First-principles data

Compound, Symmetry, Method, Surface energy γ [J/m2]
tetragonal AgZnGaS3(001), I-42d, DFT (r2SCAN), 0.59
rock-salt ScSe(100), Fm-3m, DFT (r2SCAN), 0.44